Calculated properties

Ti5Si in Cmmm, (100) surface, 7.8 Å film
functional: DFT-PBEsol
work function: 4.05 eV

AuCuSi in F4̄3m
functional: r²SCAN+rVV10+SOC
formation enthalpy: 0.03 eV per atom

La₆PtZn₅ in Cmmm
functional: DFT-PBEsol
remark: without LO-TO splitting
highest optical phonon frequency at Γ: 142 cm^-1

Mo₅Se₈Te₂, neutral tellurium-site vacancy (VTe) (site 2 of 2) in a sheet, 30-atom cell
functional: HSE06@PBE
remark: doubtful
CBM depth below vacuum: 3.97 eV

Sn4Si4CGe7 in Pm, neutral Si vacancy (site 3 of 4), 32-atom cell, from the pure elements
functional: DFT-PBEsol
E_form: 0.99 eV

In₈As₇Sb in I4̄2m, neutral antimony-on-arsenic antisite defect (SbAs) (site 2 of 3), 32-atom cell, from the pure elements
functional: rev-vdW-DF2
remark: doubtful: it includes the strain energy of another functional's geometry
E_form: 0.50 eV

CdAs2 in P21/c, (001) surface, 8.2 Å film
functional: DFT-r2SCAN
calculated Eg (direct): 0.730 eV

NdCoGe2 in Cmcm
functional: DFT-PBEsol
cell volume per atom: 17.8 A^3/atom

Ti₂TaAl₉ in Fmmm, neutral aluminum-site vacancy (VAl) (site 2 of 4), 36-atom cell, from the pure elements
functional: PET-MAD-S 1.6 (machine-learned potential)
E_form: 2.33 eV

MnFe₆Co in I4/mmm
functional: DFT-r2SCAN
average DOS within approximately ±0.4 eV of the Fermi level: 0.703 states/eV per atom
spin polarization near the Fermi level: -58.64 %
maximum atom-resolved spin moment: 3.322 Bohr magnetons

NiBi2 in Pa-3, Pb substituting for Bi, 1 in 16
functional: DFT-r2SCAN
substitution energy E_sub: 0.19 eV

L12 Pt3Sn in Pm-3m, (311) surface, 4.8 Å film
functional: DFT-HSE06
average DOS within approximately ±0.2 eV of the Fermi level: 0.416 states/eV per atom